DFT results

## lone Na adatom on bare anatase TiO₂(101)
transition-state theory on r2SCAN+rVV10 results
remark: this method missed its lab check on barriers
rate constant k_hop(25 °C) per path, second easiest direction: 2.8e-05 s⁻¹
rate constant k_hop(100 °C) per path, second easiest direction: 0.090 s⁻¹
rate constant k_hop(250 °C) per path, second easiest direction: 900 s⁻¹
rate constant k_hop(400 °C) per path, second easiest direction: 150000 s⁻¹

## In/RuAl(110) (single adatom, bare surface)
transition-state theory on RPBE with rev-vdW-DF2's prefactor results
remark: the same calculation in r2SCAN+rVV10 missed its lab check on barriers
rate constant k_hop(25 °C) per path, second easiest direction: 1600 s⁻¹
rate constant k_hop(100 °C) per path, second easiest direction: 110000 s⁻¹
rate constant k_hop(250 °C) per path, second easiest direction: 1.4e+07 s⁻¹
rate constant k_hop(400 °C) per path, second easiest direction: 2.1e+08 s⁻¹